First-principles data

According to LAK on r2SCAN geometries, a Ga atom (bonded to 5 O; 3.60 Å from the defect) at an O vacancy (charge +2; the missing O was bonded to 3 Ga; nearest metals Ga at 2.2 Å, Ga at 2.3 Å, Ga at 2.4 Å, Ga at 2.9 Å and Ga at 3.3 Å) in amorphous GaZnO_x (Ga/Zn = 5/1) (remark: such values missed their lab check; a learned potential made the glass) has a NQCC C_Q for Ga-71 of 10.5 MHz.

At the HSE06 on r2SCAN geometries level, a Ga atom (bonded to 4 O; 3.86 Å from the defect) at interstitial H (charge -1; as H on metal; nearest metals Ga at 1.5 Å, In at 2.5 Å, Ga at 2.8 Å, Ga at 2.9 Å and Ga at 3.2 Å) in amorphous InGaO_x (In/Ga = 1/5) (remark: such values missed their lab check; a learned potential made the glass; usually not the lowest form at this charge) shows a NQCC C_Q for Ga-71 of -22.9 MHz.